Crystal	Space group	System	Theory	Remark	Result
TaNbWMo	Cmm2, no. 35	Mn at the Ta position (MnTa), 1 in every 9 substituted	DFT-r2SCAN	doubtful	ΔE_sub 0.7 eV
In8Se5S3	Cm	-	rev-vdW-DF2	-	energy of mixing ΔE_mix (reference states: InS and InSe, both in space group R-3m) 3.000 meV/atom